Simulation summary

TiNi, (010) surface slab, ~10 Å thick, outermost Ni replaced by Co by rev-vdW-DF2 -> calculated band gap 0.00 eV
(010) GaIn$_{3}$As$_{2}$Sb$_{2}$ surface (Cm, no. 8), 8.8 Å thick film by DFT-PBEsol -> ionisation energy 4.75 eV
4H-germanium, neutral Ge interstitial, 32 atoms per supercell by DFT-PBEsol -> net spin magnetisation per cell 0.033 μ_B, max. atomic spin moment m$_{s}$ 0.005 μ_B
ZrHfN$_{2}$ (Pmma, no. 51) by DFT-r2SCAN -> N(E) within ~0.4 eV of E$_{F}$ 0.244 states/eV per atom